Calculated properties

We ran DFT-PBEsol on Sc4In2YN7 (R3m) and found that its directional harmonic mean hole mass ⟨1/m$_h$*⟩⁻¹ is 0.401 mₑ, its shear modulus (VRH average) is 120.6 GPa, its isotropic Young's modulus in the Voigt–Reuss–Hill (VRH) scheme is 300.1 GPa, its C$_{11}$ is 383.1 GPa and its C$_{12}$ is 111.3 GPa.

When LiTeF$_6$ (Fm$\bar{3}$m) is calculated with HSEsol, the density of states N(E) averaged over approximately E$_F$ ± 0.2 eV is 0.378 states/eV per atom.